Simulation summary

We ran r²SCAN on an O atom (bonded to 3 In; 3.47 Å from the defect) at interstitial H (charge -1; as H on metal; nearest metals In at 1.8 Å, In at 2.3 Å, Ga at 2.4 Å, Ga at 2.6 Å and Ga at 2.9 Å) in amorphous In-Ga mixed oxide with a molar In-to-Ga ratio of 3:1 (remark: not checked against measurements; a learned potential made the glass; it may ionize in a larger cell; usually not the lowest form at this charge; without the cell's charged background, about 0.2 eV higher per unit of positive charge; with the core hole its sign may differ) and found that its initial-state chemical shift of the O 1s binding energy from its mean in the defect-free film is -0.64 eV and its O 1s binding energy shift without final-state effects, relative to the same atom in the absence of the defect is -0.08 eV.
When an O atom (neighbours Ga at 1.83 Å (which has 4 O), Ga at 1.85 Å (4 O), Ga at 1.86 Å (5 O); 2.79 Å from the defect) at an O vacancy (charge +2; the missing O was bonded to 2 Ga; nearest metals Ga at 2.5 Å, Ga at 2.9 Å, Ga at 3.2 Å, Ga at 3.4 Å and Ga at 3.6 Å) in amorphous Ga2O3 is calculated with r²SCAN (remark: not checked against measurements; a learned potential made the glass; includes a lasting rearrangement of the glass; without the cell's charged background, about 0.2 eV higher per unit of positive charge; with the core hole its sign may differ), the initial-state chemical shift of the O 1s binding energy from its mean in the defect-free film is 0.92 eV and the O 1s binding energy shift without final-state effects, relative to the same atom in the absence of the defect is 0.87 eV.
When an O atom (bonded to 1 Ga and 2 Zn; 3.44 Å from the defect) at an O vacancy holding one H (charge -1; as H on metal; the missing O was bonded to 3 Ga; nearest metals Ga at 1.6 Å, Ga at 1.7 Å, Ga at 2.2 Å, Zn at 3.3 Å and Ga at 3.5 Å) in amorphous Ga-Zn mixed oxide with a molar Ga-to-Zn ratio of 2:1 is calculated with r²SCAN (remark: not checked against measurements; a learned potential made the glass; metals trap two of the electrons; without the cell's charged background, about 0.2 eV higher per unit of positive charge; with the core hole its sign may differ), the initial-state chemical shift of the O 1s binding energy from its mean in the defect-free film is -0.33 eV and the O 1s binding energy shift without final-state effects, relative to the same atom in the absence of the defect is 0.10 eV.
We ran r²SCAN on an O atom (bonded to 4 Zn; 2.72 Å from the defect) at interstitial H (charge -1; as a hydroxyl; nearest metals Zn at 2.4 Å, In at 2.4 Å, Zn at 2.4 Å, In at 2.5 Å and Zn at 2.9 Å) in amorphous mixed oxide of indium, gallium and zinc in the atomic proportions 5:1:6 (remark: not checked against measurements; a learned potential made the glass; the structure isn't a minimum in HSE06; it may ionize in a larger cell; metals trap two of the electrons, and in HSE06 such forms are almost never as stable as charge +1; without the cell's charged background, about 0.2 eV higher per unit of positive charge; with the core hole its sign may differ) and found that its initial-state chemical shift of the O 1s binding energy from its mean in the defect-free film is -0.17 eV and its O 1s binding energy shift without final-state effects, relative to the same atom in the absence of the defect is -0.03 eV.